Q: What does DFT-r2SCAN give for K₄CoIr₃S₈ [R3̄m]?
A: The abs(CQ) for Ir is 193 MHz and the highest nuclear quadrupole resonance frequency of iridium is 105 MHz.

Task: estimate the r2SCAN + SOC result for Fe₄Al₂C [I4₁/amd].
Answer: orbital moment μL of C for spins parallel to the c axis 0.003 Bohr magnetons and orbital magnetic moment of carbon with spins along the b axis -0.003 Bohr magnetons

Q: What does DFT-r2SCAN give for PuOs₄P₁₂ [Im3̄]?
A: The principal EFG component Vzz at the Os site is 17.5 ×10²¹ V/m², the Os quadrupolar asymmetry parameter ηQ is 0.08, the abs(CQ) for Os is 364 MHz and the highest nuclear quadrupole resonance frequency of osmium is 182 MHz.

Task: estimate the DFT-r2SCAN result for La₄AuN₂ [Cmcm].
Answer: magnetization M 0.00 μ_B/atom

Q: What does DFT-r2SCAN give for CsGdFeO3 [P21/m]?
A: The ΘCW is -161 K.

Task: estimate the DFT-r2SCAN result for Ag3Hf2F14 [P-1].
Answer: Ag 4d electron count per atom (filled states) 9.3, occupied Ag 4d band centre relative to the VBM -2.08 eV, Hf 5d electron count per atom (filled states) 1.4, occupied Hf 5d band centre relative to the VBM -4.17 eV, F 2p electron count per atom (filled states) 5.6 and occupied F 2p band centre relative to the VBM -3.16 eV

Task: estimate the DFT-r2SCAN result for BaIr3Ge2 [P6/mmm].
Answer: abs(CQ) for Ir 115 MHz and highest nuclear quadrupole resonance frequency of iridium 58.4 MHz

Q: What does HSE06 + SOC give for electrons in beta-CdP2 [P43212]?
A: The maximum PF/τ at room temperature is 9.1 ×10¹⁰ W/(m K² s), the maximum PF/τ at 600 K is 19 ×10¹⁰ W/(m K² s) and the maximum PF/τ at 900 K is 32 ×10¹⁰ W/(m K² s).

Task: estimate the DFT-r2SCAN result for BaIr₆Al₁₂ [R3̄m].
Answer: principal EFG component Vzz at the Ir site -9.23 ×10²¹ V/m² and Ir quadrupolar asymmetry parameter ηQ 0.68

Task: estimate the r2SCAN with HSE06 band edges result for Nb on W's site in BiCuW2O8 [P-1] (in the growth that favours it most) (remark: further charges may be stable).
Answer: formation energy (charge 0, Fermi level at VBM) 0.22 eV and formation energy (charge -1, Fermi level at VBM) 0.81 eV

Task: estimate the HSE06 + SOC result for electrons in BaNb2O3(PO4)2 [R-3c].
Answer: maximum PF/τ at room temperature 26 ×10¹⁰ W/(m K² s), maximum PF/τ at 600 K 36 ×10¹⁰ W/(m K² s) and maximum PF/τ at 900 K 41 ×10¹⁰ W/(m K² s)

Task: estimate the DFT-HSE06 result for the point defect Pd_Hf in amorphous HfO₂ (mean across sites) (remark: this method missed its lab check; a learned potential made the glass).
Answer: Et − EV, vertical transition -1 → 0 0.34 eV and vertical charge transition level below the CBM, charge -1 to 0 5.27 eV